1. monoclinic Ge(TeO3)2 (P2_1/c), at a temperature of 600 K: r²SCAN median speed of heat-carrying phonons along the lowest-κ direction 1.3 km/s, median relaxation time of heat-carrying phonons along the lowest-κ direction 9.9 ps
2. rhombohedral CdAl4P4Se (R3m), at a temperature of 300 K: r²SCAN cutoff frequency for 50% of the phonon heat transport in 100 nm grains 138 cm^-1, cutoff frequency for 90% of the phonon heat transport in 100 nm grains 283 cm^-1
3. monoclinic ScP3O9 (scandium metaphosphate) (Cc): r²SCAN elastic stiffness C11 116 GPa, elastic stiffness C12 28.0 GPa, elastic stiffness C13 13.6 GPa, elastic stiffness C22 101 GPa, elastic stiffness C23 30.9 GPa, elastic stiffness C33 76.0 GPa
4. monoclinic K2Au2P2Se6 (C2/m), electron carriers: HSE06 with spin–orbit coupling Seebeck coefficient (1e+18 cm⁻³ doping, 600 K) -525 uV/K, Seebeck coefficient (1e+19 cm⁻³ doping, 600 K) -329 uV/K, Seebeck coefficient (1e+20 cm⁻³ doping, 600 K) -154 uV/K, Seebeck coefficient (1e+21 cm⁻³ doping, 600 K) -48 uV/K
5. rhombohedral CrVO3 (R3c), at a temperature of 300 K: r²SCAN+U median mean free path Λ of thermal energy carriers 63 nm, median velocity of the phonons responsible for heat conduction 4.3 km/s, median τph (heat carriers) 12 ps
6. orthorhombic perovskite gadolinium orthogallate: r²SCAN specific heat c at T = 300 K 0.366 J/g·K
7. rhombohedral Cs3(B12H12)Cl (R-3m), hole transport: r²SCAN with spin–orbit coupling maximum S²σ/τ at 300 K 17 ×10¹⁰ W/(m K² s), maximum S²σ/τ at 600 K 20 ×10¹⁰ W/(m K² s), maximum S²σ/τ at 900 K 19 ×10¹⁰ W/(m K² s)
8. Ba2CrNbS6 (C2/m): r²SCAN and HSE06 ion-clamped dielectric constant 8.93, phonon contribution to the static permittivity 35.2, refractive index (RI) 2.99, birefringence magnitude 0.255, normal-incidence reflectance below the band gap 0.248, electronic polarizability volume 40.0 Å³ per formula unit